Computed values

RuGe2 (space group C2/m)
functional: DFT-HSE06
shear modulus (Hill average): 117.3 GPa
Young's modulus (Hill average): 286.4 GPa
Poisson's ratio (Hill average): 0.220
longitudinal speed of sound in a polycrystal: 6.058 km/s
transverse speed of sound in a polycrystal: 3.628 km/s
elastic Debye temperature: 481.4 K

AlAg2BSe4 (space group I-4, #82)
functional: DFT-PBEsol
shear modulus (Hill average): 17.69 GPa
Young's modulus (Hill average): 49.05 GPa
elastic constant C11: 95.87 GPa
elastic constant C12: 62.88 GPa
elastic constant C13: 61.73 GPa
elastic constant C33: 84.98 GPa

Cu2AgPd3 (space group P-3m1, #164)
functional: EAM (force field)
shear modulus (Hill average): 41.42 GPa
Young's modulus (Hill average): 114.1 GPa
elastic constant C11: 230.8 GPa
elastic constant C12: 130.9 GPa
elastic constant C13: 109.2 GPa
elastic constant C33: 234.8 GPa

ordered Hf0.2Zr0.8 (space group Immm, #71)
functional: DFT-r2SCAN
shear modulus (Hill average): 54.36 GPa
Young's modulus (Hill average): 137.4 GPa
Poisson's ratio (Hill average): 0.264
longitudinal speed of sound in a polycrystal: 4.639 km/s
transverse speed of sound in a polycrystal: 2.627 km/s
elastic Debye temperature: 306.2 K